* amorphous InGaZnO4, O atom (bonded to 1 In, 1 Ga and 1 Zn; 2.71 Å from the defect) at an O vacancy holding one H (charge +1; as H on metal; the missing O was bonded to 1 Ga and 2 Zn; nearest metals Ga at 1.7 Å, Zn at 2.2 Å, Zn at 2.3 Å, Ga at 3.2 Å and Ga at 3.4 Å): r²SCAN (remark: such values missed their lab check; a learned potential made the glass) C_Q(¹⁷O) 2.29 MHz, EFG asymmetry parameter η 0.66